{"formula": "amorphous Ga-Zn oxide (Ga:Zn = 1:2)", "case": "O atom (bonded to 2 Ga; 3.83 Å from the defect) at an O vacancy holding two H (charge +2; as one H on metal and a hydroxyl; the missing O was bonded to 2 Ga and 1 Zn; nearest metals Ga at 1.8 Å, Ga at 1.9 Å, Zn at 2.3 Å, Zn at 2.7 Å and Zn at 3.6 Å)", "xc": "LAK on r²SCAN geometries", "remark": "such values missed their lab check; a learned potential made the glass", "¹⁷O QCC (C_Q) [MHz]": -4.42}
{"formula": "MeOH adsorbed on β-Si3N4(0001) with 6.0 F and 6.0 NH per nm²", "case": "non-dissociative adsorption, θ = 0.67 nm⁻²", "xc": "RPBE-D3//r²SCAN+rVV10", "remark": "not checked against measurements", "adsorbate binding energy E_b (more negative = stronger binding) [eV]": -0.45}
{"formula": "Σ75 (7-51)[11-2] symmetric tilt grain boundary in CsCl-type RhAl", "xc": "r²SCAN + Landauer transport", "remark": "this method missed its lab check on pure metals' clean boundaries", "area-specific resistance [fΩ m²]": 2.91, "1 − T̄ (T̄ = mean electron transmission probability) [%]": 55.1, "G/A (Landauer) [×10¹⁵ S/m²]": 0.1896}
{"formula": "aqueous Ge(GeH3)2(OH)-SiH3", "case": "before any attack on the bond shown by the dash", "xc": "ωB97M-V/SMD//B3LYP-D4", "Wiberg bond order between the central Ge and the leaving Si": 0.97, "IAO-derived charge of the germanium center [e]": 0.42, "net atomic charge of the leaving Si from IAO population analysis [e]": 0.44, "HOMO energy level (E_HOMO) [eV]": -8.984, "orbital energy of the possibly diffuse LUMO [eV]": 0.911}
{"formula": "baddeleyite-type hafnium oxide", "case": "substitutional Te impurity at the O site, 3-fold Hf-coordinated O site, mean distance 2.08 Å, total magnetic moment 1 μB for q = +1 and 0 μB for q = 0", "xc": "HSE06", "remark": "it has rearranged away from the named sites; one charge is never the lowest (negative U); such values missed their lab check", "structural relaxation energy of the q = +1 state from the atomic positions of the q = 0 state [eV]": 0.98, "electron–phonon coupling strength (Huang–Rhys factor) in charge state +1, from the geometry of charge state 0": 35, "effective vibrational quantum ħΩ at charge +1 along the generalized coordinate Q between charge states +1 and 0 [meV]": 22, "structural relaxation energy of the q = 0 state from the atomic positions of the q = +1 state [eV]": 1.12, "electron–phonon coupling strength (Huang–Rhys factor) in charge state 0, from the geometry of charge state +1": 40, "effective vibrational quantum ħΩ at charge 0 along the generalized coordinate Q between charge states +1 and 0 [meV]": 23}
{"formula": "a-InGaZnO4 with OH coverage of 6.9 nm⁻²", "case": "Cl atom (bonded to Ta, and to Zn of the surface) of intact adsorbed TaCl5, surface concentration Γ = 0.86 nm⁻²", "xc": "HSE06 ΔSCF on r²SCAN+rVV10 geometries", "remark": "not checked against measurements; one small patch, and a learned potential made the glass; the surface is metastable, as it has a lower form; at best metastable, as a reacted form is lower; a bond of the surface opens", "Cl 2p3/2 core-electron binding energy shift (ΔCEBE) from Cl attached to Ta by a bond of 2.32 Å in gaseous TaCl5 [eV]": -1.83}
{"formula": "dissociation of HCN* into CH* and N* on Si-terminated hexagonal MoSi2(10-11)", "xc": "optB88-vdW//rev-vdW-DF2", "remark": "the same calculation in rev-vdW-DF2 missed its lab check; a much lower path may exist", "barrier height from the adsorbed reactant to the transition state [eV]": 1.77, "TS energy vs. gas-phase reactant [eV]": -0.27}
{"formula": "(100)-(2×1) Si0.5Ge0.5 with one F on each dimer atom", "case": "etch step F(g) → F (on its neighbour Si), with the surface's Si-Si parted (the first reaction of F• near the Ge-Si dimer bond of (*Ge)2(*SiF)GeF), surface area of 1.22 nm² per cell", "xc": "r²SCAN+rVV10", "remark": "a structure isn't fully relaxed; its electronic state is in doubt; one random arrangement of the alloy", "length of the newly formed Si-F bond in the product [Å]": 1.61}
{"formula": "triclinic ordered GeSe0.75S0.25", "sg": "P-1", "case": "Cl in an interstitial position, chemically ordered alloy", "xc": "r²SCAN+rVV10 with HSE06 band edges", "remark": "a lower state may be missing; such peaks were too low in GaN", "photoluminescence peak energy for radiative recombination of a conduction-band electron with the defect in charge state 0 [eV]": 0.59}
{"formula": "H-covered Si(001)-2×1, strained by −3.0% in its plane", "case": "neutral Pb atom on Si's site, 2.22 nm² cell", "xc": "r²SCAN+rVV10", "remark": "this method missed its lab check", "segregation energy from the ninth atomic layer to the top atomic layer (negative if favourable) [eV]": -0.27, "segregation energy from the ninth atomic layer to the second atomic layer (negative if favourable) [eV]": -0.28, "segregation energy from the ninth atomic layer to the third atomic layer (between the dimer rows) (negative if favourable) [eV]": -0.27, "segregation energy from the ninth atomic layer to the third atomic layer (under a dimer row) (negative if favourable) [eV]": -0.02, "segregation energy from the ninth atomic layer to the fourth atomic layer (between the dimer rows) (negative if favourable) [eV]": -0.26, "segregation energy from the ninth atomic layer to the fourth atomic layer (under a dimer row) (negative if favourable) [eV]": 0.18}
{"formula": "amorphous In-Ga-Zn oxide (In:Ga:Zn = 5:1:6)", "case": "O atom (bonded to 3 In and 1 Zn; 2.66 Å from the defect) at an O vacancy holding one H (charge -1; as H on metal; the missing O was bonded to 1 In, 1 Ga and 1 Zn; nearest metals In at 1.7 Å, In at 2.0 Å, In at 2.3 Å, Zn at 2.3 Å and Zn at 3.7 Å)", "xc": "HSE06 on r²SCAN geometries", "remark": "such values missed their lab check; a learned potential made the glass; the structure isn't a minimum in HSE06; metals trap two of the electrons, and in HSE06 such forms are almost never as stable as charge +1", "¹⁷O QCC (C_Q) [MHz]": 2.81}
{"formula": "gaseous ReF4", "case": "name: rhenium tetrafluoride", "xc": "CCSD(T)//ωB97X-D3(BJ)", "remark": "not checked against measurements", "ionization energy (adiabatic) [eV]": 9.91, "vertical electron affinity [eV]": 2.99}
{"formula": "non-crystalline In–Ga–Zn oxide with [In]:[Ga]:[Zn] = 1:3:6", "case": "Ga atom (bonded to 4 O; 3.43 Å from the defect) at interstitial H (charge +1; as a hydroxyl; nearest metals Zn at 2.5 Å, Zn at 2.7 Å, In at 2.7 Å, Zn at 2.7 Å and Ga at 2.8 Å)", "xc": "r2SCAN", "remark": "not checked against measurements; a learned potential made the glass; includes a lasting rearrangement of the glass; without the cell's charged background, about 0.2 eV higher per unit of positive charge; with the core hole its sign may differ", "Ga 1s BE shift (initial state only) vs. mean Ga BE of the defect-free film [eV]": -0.10, "change in the atom's initial-state Ga 1s binding energy on introducing the defect [eV]": -0.05}
{"formula": "the gas-phase dissociative ionization e⁻ + Se(tBu)Cl → SeCl + tBu⁺ + 2 e⁻", "xc": "ωB97M-V//ωB97X-D3(BJ)", "remark": "not checked against measurements", "thermodynamic threshold energy at 0 K [eV]": 9.12}
{"formula": "RuAl", "sg": "Pm-3m", "case": "Cl migration by the interstitial mechanism", "xc": "RPBE on rescaled r²SCAN geometries", "remark": "not checked against measurements; the small cell strains the saddle, raising its energy", "E_m (3D diffusion, without ZPE) [eV]": 1.21, "3D diffusion barrier with r2SCAN zero-point correction [eV]": 1.19}
{"formula": "Ca-substituted perovskite SrTiO3 (4 Ca on Sr sites per 8 formula units)", "case": "one quasi-random cell, (001) film at 0% biaxial strain, space group Pm", "xc": "PBEsol", "remark": "not checked against measurements; for one orientation of the dopants", "wavenumber of the lowest-lying optic mode at the Brillouin-zone centre (40-atom cell, no LO–TO splitting) [cm⁻¹]": 42, "ω_max(Γ) (optical modes, 40-atom cell, no LO-TO splitting) [cm⁻¹]": 816}
{"formula": "silicon vacancy on the silicon-terminated (111) face of C54-type TiSi2", "case": "ideal cut, with a the shortest axis and c the longest", "xc": "r2SCAN", "remark": "not checked against measurements; another, rearranged cut of this plane is lower", "effective formation energy at 300 °C relative to the stoichiometric bulk crystal [eV]": 0.52}
{"formula": "reaction Ni(CH2CHCH2)Cp(g) + 1.089 AlH(CH3)2(g) → NiAl(s) + 0.08929 AlCp(g) + 1.946 CpH(g) + 11/4 H2(g)", "xc": "r²SCAN+rVV10//rev-vdW-DF2", "remark": "this method missed its lab check, putting depositions too far uphill", "electronic energy of reaction [eV]": -0.52, "thermodynamic driving force as ΔG of reaction at 200 °C, each gas at 1 bar [eV]": -2.08, "thermodynamic driving force as ΔG of reaction at 300 °C, each gas at 1 bar [eV]": -2.33, "thermodynamic driving force as ΔG of reaction at 400 °C, each gas at 1 bar [eV]": -2.58}
{"formula": "cubic aluminum (Al)", "sg": "Fm-3m", "case": "cleavage fracture on a (111) plane decorated with La_Al substitutional defects, lanthanum sheet concentration 3.63/nm², equivalent to 1 in every 4 primitive planar cells, neutral supercell, split at an interlayer distance of 2.30 Å", "xc": "r2SCAN", "remark": "not checked against measurements; the guests by themselves already part the crystal", "change in rigid work of separation per La atom relative to the pure crystal [eV]": -0.42, "peak tensile stress in unrelaxed cleavage [GPa]": 7.69, "relative shift of the maximum traction from the pure-crystal value [%]": -43.5}
{"formula": "methylated amorphous SiO2 (a model of SiOCH), with 2.8 Si-CH3 and 1.4 OH per nm²", "case": "reaction [C5H9O2]* + Ru(tmm)(CO)3 → [C5H9O2]Ru(tmm)(CO)2* + CO (Ru(tmm)(CO)3 = tricarbonyl(trimethylenemethane)ruthenium) at a full inhibitor layer of pivalic acid (bound by tBuCOOH + OH* → C5H9O2* + H2O; 0.7 per nm²), 1.45 nm² cell", "xc": "ωB97M-V//r²SCAN+rVV10", "remark": "not checked against measurements; one patch of a glass that a learned potential made; the slab may have a lower form", "reaction energy from the separated reactants to the adsorbed products [eV]": 1.09, "ΔE_rxn (separated reactants → separated products) [eV]": 1.10}
{"formula": "CH3CCHCCH* + O* → CH2CCHCCH* + OH* on Mo(321)", "xc": "rev-vdW-DF2", "remark": "this method missed its lab check", "E_TS − E_IS, with the reactants adsorbed separately as the initial state [eV]": 1.60}
{"formula": "rhombohedral antimony telluride", "case": "B in an interstitial position", "xc": "HSE06", "remark": "an unsure finite-size correction; a charge may not be stable; a lower state may be missing; spin-orbit coupling matters here, and is left out; this method missed its lab check", "(3+/+) level relative to the valence band maximum [eV]": 0.08, "(3+/+) level's depth below the conduction band minimum [eV]": 0.35}
{"formula": "conversion of adsorbed Al(CH3)2 and adsorbed ScI3 into adsorbed Al(CH3)2I and adsorbed ScI2 on Al/Sc-terminated Al3Sc(111)", "xc": "harmonic transition-state theory on RPBE//rev-vdW-DF2", "remark": "the saddle is only one stage's, and another may be higher; the barrier may be too low, as DFT didn't follow the whole path; DFT didn't follow the whole path", "log₁₀(k_1/s⁻¹), forward step, per site with θ = 1 for each adsorbed reactant, T = 200 °C": 3.8, "log₁₀(k_1/s⁻¹), forward step, per site with θ = 1 for each adsorbed reactant, T = 300 °C": 5.6, "log₁₀(k_1/s⁻¹), forward step, per site with θ = 1 for each adsorbed reactant, T = 400 °C": 6.6, "log10 of the backward rate constant in site⁻¹ s⁻¹ at 300 °C and unit coverages": 13.1}
{"formula": "Si-C cleavage by HF(aq) in Si(OH)3-CH2SiH3 (cluster model for SiC or SiCO)", "case": "dissociative reaction path, 1 M etchant, 4 added explicit waters", "xc": "r²SCAN-D4/SMD//B3LYP-D4", "remark": "this method missed its lab check", "Gibbs free energy of activation ΔG‡ at 25 °C for the greatest climb from the reactants or any previously reached minimum [kJ mol⁻¹]": 140.8, "log10 of the Eyring rate constant per bond (s⁻¹) at 25 °C and 1 M etchant": -11.9}
{"formula": "the gas-phase dissociative ionization e⁻ + SiCl2(C2H4) → SiCl2 + C2H4⁺ + 2 e⁻", "xc": "B2GP-PLYP-D3(BJ)//ωB97X-D3(BJ)", "remark": "not checked against measurements", "thermodynamic threshold energy at 0 K [eV]": 11.22}
{"formula": "single rhodium adatom on two pseudomorphic layers of Ru on Rh(111)", "xc": "RPBE", "remark": "the same calculation in r2SCAN+rVV10 missed its lab check on metal adatoms; the added element's arrangement is assumed", "adsorption energy referenced to the isolated gas-phase atom (negative if bound) [eV]": -4.416}
{"formula": "gas-phase reaction HfCp2Cl2 + Si(OH)2(OSiH3)2 → Hf(OSi(OH)(OSiH3)2)CpCl2 + CpH", "case": "second reactant: a molecular model of a geminal silanol; surface modeled: silica", "xc": "ωB97X-D3(BJ)", "length of the reacting Hf–C bond in the first reactant [Å]": 2.48, "Hf-C Mayer BO (reacting bond, reactant 1)": 1.80, "q_Hirshfeld(Hf) in the first reactant [e]": 0.51, "d(H–O) of the reacting bond in the second reactant [Å]": 0.96, "H–O Mayer bond order in the second reactant (reacting bond)": 0.93}
{"formula": "gas-phase electron-impact ion-pair formation N2H4 + e⁻ → NH2⁺ + NH2⁻ + e⁻", "case": "parent molecule: hydrazine", "xc": "PBE0-D3(BJ)//ωB97X-D3(BJ)", "remark": "not checked against measurements", "thermodynamic threshold energy at 0 K [eV]": 13.26}
{"formula": "non-crystalline In–Ga–Zn oxide with [In]:[Ga]:[Zn] = 3:1:1", "case": "O atom (bonded to 2 In and 1 Ga at 1.85 to 2.19 Å), sample 2, generated by quenching, no defect introduced", "xc": "r²SCAN with semicore states", "remark": "such values missed their lab check; a learned potential made the glass", "¹⁷O QCC (C_Q) [MHz]": 5.46}
{"formula": "diamond cubic Si", "sg": "Fd-3m", "case": "Sn on Si's site next to interstitial H, charge 0, spin 1/2, about C3v symmetry, nucleus: Si with 1 H at 1.56 Å, 3 Si at 2.34 to 2.35 Å and 1 Sn at 2.83 Å, 2.83 Å from the atom with the most spin", "xc": "PBEsol on HSE06 geometries", "remark": "this charge is never the stable one; sensitive to the k-mesh", "Voronoi atomic spin population ρ [electrons]": 0.055}
{"formula": "gas-phase reaction Pb(OH)2 → Pb(OH) + OH", "xc": "a collision-limit estimate on r²SCAN-D4//PBE0-D3(BJ)", "remark": "not checked against measurements", "log₁₀ of the upper-bound high-pressure-limit rate coefficient in s⁻¹ at 200 °C": -18.5, "log₁₀ of the upper-bound high-pressure-limit rate coefficient in s⁻¹ at 300 °C": -12.3, "log₁₀ of the upper-bound high-pressure-limit rate coefficient in s⁻¹ at 400 °C": -7.9}
{"formula": "orthorhombic nickel monosilicide", "sg": "Pnma", "case": "monocrystalline with (011) top facet, current flow along [100], zero surface specularity", "xc": "r²SCAN + a Boltzmann size-effect model", "remark": "not checked against measurements; its bulk resistivity comes from a calculation that missed its lab check", "thin-film resistivity at 295 K and 5 nm thickness [μΩ·cm]": 15.9, "thin-film resistivity at 295 K and 10 nm thickness [μΩ·cm]": 12.6, "thin-film resistivity at 295 K and 20 nm thickness [μΩ·cm]": 10.7}